Within PET-OMAD-S (machine-learned potential), AgTePS in Cc, #9 is found to have a GH of 11.53 GPa and a Hill-averaged Young's modulus of 29.73 GPa.

Within HSE06@PBE, reidite (zirconium(IV) silicate) in I41/a, #88 is found to have a calculated width of the largest electronic gap close to EF of 6.340 eV and a calculated ε(lowest unoccupied) − ε(highest occupied) of 6.340 eV. Experimentally, ZrSiO4 (amorphous) has a band gap of 6.0 eV.

A (1 0 0) slab of body-centered tetragonal zinc monoxide (5.5 Å film) was studied in GGA-PBE, where its electron affinity equals 3.95 eV. Experiment gives ZnO (P63mc) an electron affinity of 4.35 eV (approximate).

Within GGA-PBE, Sn4Cs2Cl5Br5 in Cm, #8 is found to have a formation energy of -1.25 eV atom⁻¹.

A (1 0 0) slab of rutile germanium oxide (11.1 Å film) was studied in GGA-PBE, where its valence band maximum below the vacuum level equals 8.47 eV.

Within PBE+D3, a (0 1 0) slab of Al3Zn2 in Immm, #71 (7.1 Å film) is found to have a work function of 3.93 eV.

Within PBE+D3(BJ), a two-dimensional crystal of NbLuSe6 in Pm, #6 (1 layer) is found to have a formation energy of -0.79 eV atom⁻¹.

Within rev-vdW-DF2, a two-dimensional crystal of ordered SnS0.5Se0.5 in Amm2, #38 (1 layer) is found to have a cleavage energy Ecl of 0.49 J/m^2.

Within DFT-LDA, the (100) surface of AgAl4 in C2/m (12.3 Å film) is found to have a DOS within ~0.2 eV of EF of 0.427 states/eV per atom.

Within GGA-PBEsol, PbSr2BaO in P4/mmm, #123 is found to have a volume of 28.9 A^3/atom.

A two-dimensional crystal of BiSbSeTe2 in R3m, #160 (3 layers) was studied in HSE06@PBE (remark: doubtful), where its valence band maximum below the vacuum level equals 4.82 eV.

Within HSE, In_Si (site 4 of 5) in ordered Ge0.5Si2.5N4 in Pm, #6 (1 in 10) is found to have a calculated width of the largest electronic gap close to EF of 4.457 eV and a calculated ε(lowest unoccupied) − ε(highest occupied) of 0.000 eV.

Within GGA-PBE, Sn_As (next to 4 Ga) in AlGa2PAs2 in P3m1, #156 (1 in 8) (remark: doubtful: the moment doesn't fit the electron count, so bands are partly filled on this k-mesh) is found to have a calculated ε(lowest unoccupied) − ε(highest occupied) of 0.000 eV.

A (1 1 0) slab of monteponite (cadmium monoxide) (11.7 Å film) was studied in PBE+D3, where its work function equals 4.79 eV.

Within PBE+D3(BJ), a (1 0 1) slab of copper monoxide in P42/mmc, #131 (10.3 Å film) is found to have a work function of 5.45 eV. Experimentally, CuO (C2/c) has a work function of 5.34 eV (photoelectric threshold of semiconductor, surface possibly not fully clean).

Within GGA-PBE, a (1 1 0) slab of manganosite (manganous oxide) (6.3 Å film) (remark: not the ground state) is found to have a work function of 3.44 eV.